Ca2Pd6H (space group R3m) was studied in r2SCAN meta-GGA, where its density equals 8.60 g/cm³, its cohesive energy equals 3.99 eV/atom and its states at Fermi level equals 0.369 per eV per atom.